DFT results

interstitial H in amorphous In-Ga-Zn-O with an In:Ga:Zn atomic ratio of 1:3:6, mean value over samples / r2SCAN + transition-state theory (remark: a learned potential made the glass; the activation energy is too high, to judge by measurements) / base-10 logarithm of the defect diffusivity in cm²/s at 100 °C in the +1 charge state: -16.1 / base-10 logarithm of the defect diffusivity in cm²/s at 200 °C in the +1 charge state: -13.0 / base-10 logarithm of the defect diffusivity in cm²/s at 300 °C in the +1 charge state: -11.0 / base-10 logarithm of the defect diffusivity in cm²/s at 400 °C in the +1 charge state: -9.6
Ru (0001), bare, reaction [CH3O3S]* + HfCl4 → Cl* + [CH3O3S]HfCl3* at a full inhibitor layer of methanesulfonic acid (bound by MeSO3H → CH3SO3* + ½ H2; 5.7 per nm²), A = 1.57 nm², P = 10 Pa / transition-state theory on rev-vdW-DF2//r2SCAN+rVV10 (remark: not checked against measurements; from a constrained structure, not a true saddle; the top may be a constrained point on the way into the layer; with estimated vibrations) / Arrhenius activation energy of the reaction from the adsorbed state at 250 °C: 1.43 eV / log10 k_fwd (k_fwd in s⁻¹, adsorbed reactant) at 250 °C: -1.2 / base-10 logarithm of the reverse rate coefficient in s⁻¹ at 250 °C: 4.2 / base-10 logarithm of the per-site forward rate in s⁻¹ at 250 °C, assuming no reverse reaction: -1.6
glassy In₂O₃, O atom (bonded to 3 In at 2.08 to 2.11 Å), quenched sample no. 1, free of defects / HSE06 on r2SCAN geometries (remark: such values missed their lab check; a learned potential made the glass) / oxygen-17 quadrupolar coupling C_Q: 4.75 MHz
zinc-blende Si₀.₅Ge₀.₅, O interstitial defect, ordered alloy, ground-state structure in each charge state / DD-r2SCAN (remark: not checked against measurements) / relaxation volume in charge state 0: 12.9 Å³ / minimum dE_f/dε over defect orientations for biaxial tensile strain in the (001) plane, charge state 0: -95 meV/% / max. slope of formation energy vs. (001) biaxial tensile strain across orientational variants of the defect, charge 0: -88 meV/% / rate of change of the formation energy with uniaxial-stress tensile strain along [110], q = 0, lowest value over orientations: -96 meV/% / maximum ∂E_form/∂ε over orientations, uniaxial tension along [110] with lateral relaxation, charge state 0: 4 meV/%
SiHBr_ads on molybdenum (321) / optB88-vdW//rev-vdW-DF2 (remark: the same calculation in rev-vdW-DF2 missed its lab check; some starts fell apart, so it may be short-lived) / energy of formation from SiH₄(g), HBr(g) and H₂(g): -3.08 eV
beta-gallium sesquioxide, complex formed by a Ga vacancy and an In atom occupying a Ga lattice site, most stable configuration of each charge state / HSE06 (remark: not checked against measurements) / relaxation volume in charge state -1 with the Fermi level at the valence band maximum: 6.2 Å³ / defect relaxation volume in charge state -1 at E_F = E_CBM: -1.2 Å³
octafluorocyclobutane adsorbed on hydroxylated monoclinic HfO2(-111), with 2.3 terminal OH and 2.3 bridging OH per nm², undissociated, 0.76 molecules/nm² / r2SCAN+rVV10 / shortest F(adsorbate)-Hf(surface) bond length: 2.60 Å / largest change in d(C–F) from the free to the adsorbed molecule: 0.031 Å
β-IrSn₄, cell and coordinates from the r²SCAN meta-GGA / HSE06 + Boltzmann transport with a constant mean free path (remark: the same calculation in r2SCAN missed its lab check) / ordinary low-field Hall coefficient R_H for B ∥ a at 295 K (negative for electrons): 2.36 ×10⁻¹⁰ m³/C / initial slope dρ_H/dB of the ordinary Hall resistivity at 295 K for B ∥ c (negative if electron-like): 1.50 ×10⁻¹⁰ m³/C / ordinary ⟨R_H⟩ (295 K, B → 0, orientation average): 2.07 ×10⁻¹⁰ m³/C
a single Mo adatom on Ir(111) under 3% of biaxial compression / r2SCAN+rVV10 (remark: not checked against measurements) / lowest hopping diffusion barrier: 0.465 eV
α-Al2O3 [R-3c], Li on Al's site / r2SCAN with HSE06 band edges + a polaron self-interaction correction (remark: the host's gap may be too narrow) / E(-2/-1) - E_VBM: 2.43 eV / E_CBM - E(-2/-1): 5.68 eV
tetragonal (P42/nmc) ZrO2 with Ba on 3.12% of the cation sites and compensating vacancies on 1.56% of the O sites, clamped to the polar phase's (111) plane at -2% biaxial strain, in its own lowest orientation, one quasi-random Zr31BaO63 cell / r2SCAN+rVV10 (remark: not checked against measurements; the tetragonal cell is distorted, and is tetragonal only on average) / smallest of the three pseudocubic lattice parameters: 5.102 Å / intermediate pseudocubic lattice parameter: 5.106 Å / largest pseudocubic lattice parameter: 5.226 Å
amorphous In-Ga-Zn oxide (In:Ga:Zn = 10:1:1), O atom (bonded to 4 In; 3.41 Å from the defect) at an O vacancy (charge 0; the missing O was bonded to 4 In; nearest metals In at 1.9 Å, In at 2.1 Å, In at 2.3 Å, In at 2.3 Å and In at 3.4 Å) / LAK on r2SCAN geometries (remark: such values missed their lab check; a learned potential made the glass) / oxygen-17 quadrupolar coupling C_Q: 2.29 MHz
copper (Cu) [Fm-3m, No. 225], Rh substitutional / r²SCAN / ΔV_rel, 216-site supercell: 3.1 Å³ / d_min(defect–Cu): 2.56 Å / Bader charge on the Rh point-defect atom: -0.43 e
ScFeB₄ [Pbam, No. 55], geometry optimized at the r²SCAN level, axis convention c < a < b / r2SCAN + Boltzmann transport with a constant relaxation time (remark: this method missed its lab check on Hall coefficients for a constant mean free path; a component's sign depends on the scattering that is assumed) / ordinary low-field Hall coefficient R_H for B ∥ a at 295 K (negative for electrons): -2.30 ×10⁻¹⁰ m³/C / ordinary Hall coefficient R_0 at 295 K in a weak field parallel to b (negative for electron-like carriers): 0.474 ×10⁻¹⁰ m³/C / initial slope dρ_H/dB of the ordinary Hall resistivity at 295 K for B ∥ c (negative if electron-like): -11.0 ×10⁻¹⁰ m³/C / ordinary ⟨R_H⟩ (295 K, B → 0, orientation average): -4.26 ×10⁻¹⁰ m³/C
non-crystalline InGaZnO₄ formed by cooling at 270 kelvin per picosecond, Ga atom (with a share of the trapped electrons; neighbours O at 1.86, 1.93 and 1.97 Å; nearest metal In at 2.60 Å; 2.41 Å from the defect) at an O vacancy holding one H (charge -1; as H on metal; the missing O was bonded to 1 In, 1 Ga and 2 Zn; nearest metals Ga at 1.9 Å, Zn at 2.1 Å, In at 2.3 Å, Ga at 2.4 Å and Zn at 2.5 Å) / r²SCAN (remark: such values missed their lab check; a learned potential made the glass; metals trap two of the electrons, and in HSE06 such forms are almost never as stable as charge +1) / ⁷¹Ga C_Q: -18.8 MHz / EFG asymmetry parameter η: 0.62
pair of neutral Be and I atoms in vacuum, lowest state found, positive when the dipole vector (− to +) points toward I / scalar-relativistic r2SCAN / permanent dipole moment (PDM) at R = 1 Å: 2.24 D / permanent dipole moment (PDM) at R = 1.1 Å: 2.26 D / permanent dipole moment (PDM) at R = 1.2 Å: 2.13 D / permanent dipole moment (PDM) at R = 1.3 Å: 2.02 D / permanent dipole moment (PDM) at R = 1.4 Å: 1.90 D / permanent dipole moment (PDM) at R = 1.5 Å: 1.74 D
interstitial F in amorphous In-Ga-Zn-O with an In:Ga:Zn atomic ratio of 3:1:2, at a site where it rests at charge -1 as a fluoride ion, with F bonded to Ga at 2.06 Å, In at 2.07 Å, Zn at 2.35 Å, Fermi level at the conduction band minimum, against ½F2 / r²SCAN (remark: a learned potential made the glass; not checked against measurements; one site in one model) / E_f (q = -1): -2.80 eV
interstitial O in amorphous In-Zn oxide (In:Zn = 1:3), at a site where it rests at charge 0 as a peroxide ion, with O bonded to Zn at 1.98 Å, In at 2.13 Å, and O bonded to Zn at 1.95 Å, Zn at 2.16 Å, Zn at 2.19 Å / HSE06 (relaxed in HSE06) (remark: a learned potential made the glass; not checked against measurements, and a related check on crystals missed; one site in one model) / effective electron correlation energy (U): -0.26 eV
gas-phase dissociative electron attachment e⁻ + SiEt2Cl → SiEt2 + Cl⁻ / CCSD(T)//ωB97X-D3(BJ) (remark: not checked against measurements) / thermochemical reaction threshold ΔE(0 K): 0.22 eV
reaction NH₃ + Si(OH)(NH₂)₂(NHSiH₃) → SiH₃(NH₂) + Si(OH)(NH₂)₃ in aqueous solution, in pure water, 1 M undissociated molecules, continuum solvation only / r2SCAN-D4/SMD//B3LYP-D4 (remark: checked against only a few measurements) / Gibbs free energy change for the reaction at 25 °C: 10.9 kJ mol⁻¹
the gas-phase dissociative electron attachment e⁻ + EtNH2 → CH3CHNH2 + H⁻, parent molecule: ethylamine / r2SCAN-D4//ωB97X-D3(BJ) (remark: not checked against measurements) / thermochemical reaction threshold ΔE(0 K): 2.95 eV
freestanding ZrO₂ membrane with (010) faces and 6 cation layers, derived from the polar oIII polymorph (Pca2_1), polar direction c, at the film's own equilibrium in-plane lattice, areas of the bulk-truncated cell, no surface passivation / r2SCAN+rVV10 (remark: the same calculation in HSE06 missed its lab check; the k-mesh can miss a band edge) / mean bulk-based ionization potential (IP) of the top and bottom surfaces: 7.76 eV
C40 tantalum disilicide [P6₄22, No. 181] / optB88-vdW//rev-vdW-DF2 (remark: not checked against measurements) / Gibbs energy of formation, harmonic approximation, 200 °C: -0.319 eV/atom / Gibbs energy of formation, harmonic approximation, 300 °C: -0.316 eV/atom / Gibbs energy of formation, harmonic approximation, 400 °C: -0.313 eV/atom
Al-substituted polar orthorhombic ZrO₂ with Al on 6.25% of cation sites and 1.56% of the O sites vacant to compensate it, in-plane cell vectors of the polar phase's (001) plane scaled by -2% biaxial strain, own orientation of lowest energy, one special quasi-random Zr₃₀Al₂O₆₃ cell / r2SCAN+rVV10 / average Bader charge of Al: 2.59 e / average Bader charge of Zr: 2.69 e / average Bader charge of O: -1.36 e